Computed values

- diffusion of S along the Σ9 (114)[1$\bar{1}$0] symmetric tilt grain boundary of fcc Ir: RPBE (remark: the same calculation in r2SCAN missed its lab check) segregation energy from the energetically most favorable site in bulk iridium (negative if exothermic) -1.49 eV